Formula  Case  Theory  Remark  Apparent barrier (transition state vs. separated reactants) [eV]  Activation barrier from the adsorbed state [eV]
amorphous MoO3 with 4.1 × 10¹⁴ OH/cm² (model of Mo native oxide)  reaction [C5H4N]H* + Ru(EtCp)2 → [C5H4N]Ru(EtCp)* + EtCpH (Ru(EtCp)2 = bis(ethylcyclopentadienyl)ruthenium) at a full inhibitor layer of pyridine (bound by pyridine → C5H4N* + H*; 2.0 per nm²), 1.46 nm² cell  optB88-vdW//r2SCAN+rVV10  not checked against measurements; a structure isn't fully relaxed; from a constrained structure, not a true saddle; its electronic state is in doubt; one patch of a glass that a learned potential made  1.80  3.14